Calculated properties

formula, symmetry, system, theory, remark, result
reactant complex of the gas-phase ligand exchange Ru(CH2CHCH2)2(cod) + Al(CH3)3 → Ru(CH2CHCH2)(CH3)(cod) + Al(CH2CHCH2)(CH3)2, -, "singlet; cod: 1,5-cyclooctadiene", ωB97M-V//ωB97X-D3(BJ), not checked against measurements, "enthalpy minus the summed enthalpies of the isolated reactants, all at 298 K -34.8 kJ/mol"
"bare, unpassivated (001) surface of the C54 polymorph of TiSi₂", -, "F atom (bonded to C; one of 2 alike) of intact adsorbed CF3, adsorbate coverage of 0.64 per nm²", r2SCAN ΔSCF on r2SCAN+rVV10 geometries, "not checked against measurements; the thin slab distorts; the surface is metastable, as it has a lower form", "F 1s BE shift (after adding the work function of the surface without adsorbates, reference: F attached to H in HF vapor) -2.51 eV; F 1s BE shift, initial-state part (adsorbate-free surface WF added, reference: F bonded to H in gas-phase HF) 1.37 eV; F 1s BE shift due to final-state effects, referenced to F bound to H in HF vapor (WF of the adsorbate-free surface added to the BE) -3.88 eV"
the aqueous cleavage of the In-P bond of In(OH)2(H2O)-PH2 (a cluster model of InP) by OH⁻, -, "6 further explicit waters, etchant at 1 mol/L, hydrolysis", ωB97M-V/C-PCM//B3LYP-D4, "this method missed its lab check; the change with temperature is unreliable; the metal has fewer neighbors than in many solids, so may react far more easily than its film; the metal may hold too few waters; ωB97M-V's barriers on metals are below measured ones", decadic logarithm of the Eyring–Polanyi rate per bond in s⁻¹ at 80 °C with etchant at 1 mol dm⁻³ -1.5
zircon (ZrSiO₄), -, "point defect Mg_Si, chemical potentials referenced to the elemental phases", HSE06, not checked against measurements, defect formation energy E^f for a mid-gap Fermi level 3.83 eV; defect charge state q (EF at midgap) -2 e; formation energy at the VBM for charge state -2 10.29 eV
a-In–Ga–Zn–O with cation ratio In:Ga:Zn = 10:1:1, -, "O atom (bonded to 1 In, 1 Ga and 1 Zn at 1.84 to 2.14 Å), quenched structure 5, no defects", LAK on r2SCAN geometries, "such values missed their lab check; a learned potential made the glass; the sign means little, as η is near 1", ¹⁷O C_Q 3.46 MHz
hexagonal BN, -, "point defect Si_B, at the measured lattice, charge 0, spin 1/2, about C3v symmetry, nucleus: Si with 3 N at 1.69 Å, part of the defect and with the most spin", r2SCAN on HSE06 geometries, the isotropic part lacks core polarization, ²⁹Si isotropic hyperfine coupling constant -833 MHz; silicon-29 dipolar hyperfine coupling constant (A∥ − A_iso)/2 -61.4 MHz
bare a-Al₂O₃, -, "one impact of a neutral 50 eV Ar atom, incidence along the surface normal, lateral distance 0.79 Å to the O atom 0.6 Å below the top and 0.88 Å to the Al atom 1.2 Å below the top, slab temperature 0 K", RPBE on r2SCAN geometries, "not checked against measurements; one trajectory, not a mean; a learned potential made the glass", "ΔE from the pre-impact slab and free projectile to the relaxed slab and everything that left it, at rest 1.89 eV"
C2 Si1 Ti3, P6₃/mmc, manganese diffusing interstitially, r2SCAN, -, QTAIM (Bader) net atomic charge of Mn at the saddle point -0.29 e; transition-state manganese magnetic moment 3.18 μB; relaxation volume at the saddle point 12.8 Å³; shortest Mn-Si interatomic distance at the saddle point 2.30 Å; shortest Mn-Ti interatomic distance at the saddle point 2.68 Å
a single Zn adatom at a close-packed step of V(110), -, -, transition-state theory on RPBE with PBEsol's prefactor, "the same calculation in r2SCAN+rVV10 missed its lab check on barriers; the program warned about an electronic state; only a scale, as the barrier is under 3 kT", terrace hopping rate per path at 25 °C 8.2e+10 s⁻¹; terrace hopping rate per path at 100 °C 1.4e+11 s⁻¹; terrace hopping rate per path at 250 °C 2.7e+11 s⁻¹; terrace hopping rate per path at 400 °C 3.9e+11 s⁻¹
4H-SiC, -, "Ge_Si-Hᵢ, quasi-cubic Si site, spin moment 1 μB in charge state 0 and 0 μB in charge state -1", HSE06, one charge is never the lowest (negative U); the pair isn't bound at some charges; such energies were too low in their lab check, "vertical optical emission energy, conduction band to defect, charge 0 before capture 1.22 eV; vertical optical ionization energy, electron to the conduction band, initial charge state -1 2.56 eV; vertical optical emission energy, defect to valence band, charge -1 before capture 0.58 eV; vertical excitation energy from the VBM to the defect level, initial charge state 0 1.92 eV"
"indium gallium oxide (amorphous, 1 In per 1 Ga)", -, "In atom (bonded to 6 O at 2.10 to 2.34 Å), quenched structure 7, no defects", LAK on r2SCAN geometries, "such values missed their lab check, which had only other elements; a learned potential made the glass; the sign means little, as η is near 1", ¹¹⁵In quadrupolar coupling constant C_Q -150 MHz
a-In–Ga–Zn–O with cation ratio In:Ga:Zn = 1:4:1, -, "O atom (neighbours Ga at 1.80 Å (which has 4 O), Ga at 1.86 Å (4 O), In at 2.50 Å (6 O)), defect-free, melt-quenched sample 1, broadened by 1 eV, energy scale aligned to the experimental peak of ZnO", LAK with a full core hole on r2SCAN geometries, such values missed their lab check; a learned potential made the glass, onset energy of the oxygen K-edge NEXAFS spectrum at the 0.25 Mb level 532.05 eV; normalized first moment of the O K-edge XAS spectrum over 528–548 eV 538.26 eV; O K-edge XAS peak position (1st of 4 peaks) 533.9 eV; O K-edge absorption peak energy (2nd of 4 peaks) 536.9 eV; energy position of peak 3 of 4 in the O K-edge absorption spectrum 542.2 eV; O K-edge NEXAFS peak position (4th of 4) 546.1 eV
"indium zinc oxide (amorphous, 1 In per 5 Zn)", -, "Zn atom (bonded to 5 O; to 4 O without the defect; 3.80 Å from the defect) at interstitial H (charge -1; as H on metal; nearest metals Zn at 1.6 Å, Zn at 1.7 Å, Zn at 2.4 Å, Zn at 2.5 Å and In at 3.1 Å)", r2SCAN, such values missed their lab check; a learned potential made the glass; usually not the lowest form at this charge, ⁶⁷Zn quadrupole coupling C_Q (eQV_zz/h) -21.2 MHz; electric-field-gradient (EFG) asymmetry η 0.68
SiH3SiH2SiH2 adsorbed on Ni-terminated δ-Ni2Si(100) (axes b < a < c) precovered with 13.4 Si per nm², -, 1.05 nm² cell, rev-vdW-DF2, the surface itself rearranges, shortest bond from adsorbate Si to surface Si 2.35 Å; largest Si-H bond length inside the adsorbate 1.50 Å; longest Si–Si bond in the adsorbed species 2.36 Å
CH2 adsorbed on Mo(110) precovered with 2.7 CH2CHCH2 per nm², -, 1.12 nm² cell, RPBE//rev-vdW-DF2, the same calculation in rev-vdW-DF2 missed its lab check on clean surfaces, "formation energy (reference species: CH₄(g), H₂(g)) 0.72 eV; adsorption energy difference from the bare surface (positive if weaker) 0.01 eV"
CH₂OH* → CHOH* + H* on Ir(100), -, -, optB88-vdW//rev-vdW-DF2, the same calculation in rev-vdW-DF2 missed its lab check; the saddle is mainly another motion than the bond's breaking, reaction barrier measured from the adsorbed reactant 0.35 eV